Simulation summary

Formula & Space group & Case & Functional & Remark & Result \\
\hline
monoclinic SnGe2O6 & C2 & - & DFT (PBEsol) & doubtful & nearest-neighbor distance averaged over all atoms 1.775 Å; average distance from Ge to its 4 nearest neighbors 1.759 Å \\
trigonal ordered Sc0.5Ga0.5N & P3m1 & (11-20) face, 5.0 Å thick layer & DFT (r2SCAN) & - & nearest-neighbor distance averaged over all atoms 1.935 Å; slab thickness between the outermost nuclei 3.497 Å; closest atom–atom distance 1.858 Å \\
CuInSSe & R3m & (11-20) surface, 8.0 Å film & DFT (PBE) & - & nearest-neighbor distance averaged over all atoms 2.369 Å; slab thickness between the outermost nuclei 6.473 Å; closest atom–atom distance 2.213 Å \\
3R-copper indium oxide & - & (10-10) face, 4.8 Å thick layer & DFT (PBEsol) & - & nearest-neighbor distance averaged over all atoms 1.881 Å; slab thickness between the outermost nuclei 4.434 Å; closest atom–atom distance 1.723 Å \\
hexagonal ScV2N2Br & P-6m2 & (11-20) face, 9.4 Å thick layer & DFT (PBE) & - & nearest-neighbor distance averaged over all atoms 2.070 Å; slab thickness between the outermost nuclei 9.947 Å; closest atom–atom distance 1.843 Å \\
trigonal ZrTi2C3 & P-3m1 & (10-10) face, 11.0 Å thick layer & DFT (PBE) & - & nearest-neighbor distance averaged over all atoms 2.109 Å; slab thickness between the outermost nuclei 9.688 Å; closest atom–atom distance 1.988 Å \\
ferroelectric LiNbO3 & R3c & (11-20) surface, 10.3 Å film & DFT (PBEsol) & - & nearest-neighbor distance averaged over all atoms 1.877 Å; slab thickness between the outermost nuclei 9.615 Å; closest atom–atom distance 1.766 Å \\
molybdenum & - & (001) face, 9.5 Å thick layer & DFT (PBE) & - & nearest-neighbor distance averaged over all atoms 2.650 Å; slab thickness between the outermost nuclei 7.583 Å; closest atom–atom distance 2.624 Å \\